Computed values

Boltzmann equation in r2SCAN+U predicts that SnNiNa2O4 (P2/m) has a wave-like tunneling fraction of the lattice thermal conductivity at 300 K from the Boltzmann transport equation with r2SCAN+U of 2.89 % and a mean relative phonon linewidth at 300 K (r2SCAN+U) of 1.8 %. HSEsol predicts that AgThNaAs2 (P-3m1) has a calculated bandgap of 1.39 eV. DFT-r2SCAN predicts that Rh5Al3Mn2Be2Se16 (P2/m) has a bulk modulus B_0 of 85 GPa. r2SCAN+rVV10 predicts that ZnB4N4 (P-3m1) has a shear modulus of 87 GPa and a Young's modulus (Y) of 212 GPa.